Computed values

BiIn2Pt4Ti4Sb [I-4] by HSE => highest Gamma-point phonon wavenumber of the calculated cell 264.6 cm⁻¹, alloy formation enthalpy from the I-42d parent compounds Ti2Pt2InSb and Ti2Pt2InBi 0.721 meV atom⁻¹
gallium aluminum arsenide (Ga3AlAs4) [Amm2] by GGA-PBEsol => highest Gamma-point phonon wavenumber of the calculated cell 361.7 cm⁻¹
γ-H4NBr by rVV10 => highest Gamma-point phonon wavenumber of the calculated cell 3139 cm⁻¹
In2GaBP4 [Pm] by GGA-PBEsol => highest Gamma-point phonon wavenumber of the calculated cell 658.7 cm⁻¹
CaOBr [C2/m] by rVV10 => highest Gamma-point phonon wavenumber of the calculated cell 799.3 cm⁻¹
Zn3AgKS3O [Cm] by HSE => highest Gamma-point phonon wavenumber of the calculated cell 514.9 cm⁻¹
GaTeI [P-1] by rVV10 => highest Gamma-point phonon wavenumber of the calculated cell 232.2 cm⁻¹
tetragonal WO3 [P4/ncc], +1% biaxial strain in the (001) plane by HISS (remark: doubtful) => highest Gamma-point phonon wavenumber of the calculated cell 1141 cm⁻¹, ΔE vs. the undeformed cell 2.004 meV atom⁻¹, average in-plane stress (σ_xx + σ_yy)/2 (tensile > 0) 3.106 GPa
W3Te5S [Cm] by rVV10 => highest Gamma-point phonon wavenumber of the calculated cell 339.9 cm⁻¹, alloy formation enthalpy from the R3m parent compounds WS2 and WTe2 16.20 meV atom⁻¹
Zr3SeS2 [R32] by WC => highest Gamma-point phonon wavenumber of the calculated cell 321.1 cm⁻¹, alloy formation enthalpy from the P-6m2 parent compounds ZrS and ZrSe 24.54 meV atom⁻¹
copper chloride (CuCl3) [C2/m], -2.4% axial strain in the [001] direction by r²SCAN+D3(BJ) => highest Gamma-point phonon wavenumber of the calculated cell 298.4 cm⁻¹, largest on-site spin moment 0.780 Bohr magnetons, ΔE vs. the undeformed cell 0.939 meV atom⁻¹, stress along the uniaxial loading direction (positive for tension) -0.595 GPa
tantalum aluminum gallium boride (Ta2AlGaB2) [Pm] by MACE-MPA-0 (machine-learned potential) => highest Gamma-point phonon wavenumber of the calculated cell 726.4 cm⁻¹, alloy formation enthalpy from the Cmcm parent compounds TaAlB and TaGaB -4.982 meV atom⁻¹
Cd2Si2PSb2As [C2] by HSE => highest Gamma-point phonon wavenumber of the calculated cell 439.4 cm⁻¹, alloy formation enthalpy from the C2 parent compounds Cd2Si2PAs3 and Cd2Si2PSb3 23.75 meV atom⁻¹
Ca2AlTaO6 [Fm-3m] by r²SCAN => highest Gamma-point phonon wavenumber of the calculated cell 926.0 cm⁻¹
Zn4S3O [P-43m] by GGA-PBEsol => highest Gamma-point phonon wavenumber of the calculated cell 393.9 cm⁻¹, alloy formation enthalpy from the F-43m parent compounds ZnS and ZnO 70.03 meV atom⁻¹
Ba2SbAsO6 [Fm-3m] by HSE (remark: doubtful: two programs disagree under PBEsol) => highest Gamma-point phonon wavenumber of the calculated cell 635.5 cm⁻¹